First-principles data

| Formula | Case | Theory | Remark | Initial-state O 1s core-level binding energy shift relative to the O average in the defect-free film [eV] | O 1s binding energy shift in the initial-state approximation, relative to the same atom without the defect [eV] |
|---|---|---|---|---|---|
| amorphous In-Ga-O with In:Ga = 1:2 | O atom (bonded to 3 In and 1 Ga; 3.11 Å from the defect) at interstitial H (charge -1; as H on metal; nearest metals Ga at 1.5 Å, In at 3.0 Å, In at 3.0 Å, Ga at 3.1 Å and Ga at 3.2 Å) | r²SCAN | not checked against measurements; a learned potential made the glass; usually not the lowest form at this charge; without the cell's charged background, about 0.2 eV higher per unit of positive charge; with the core hole its sign may differ | 0.42 | -0.06 |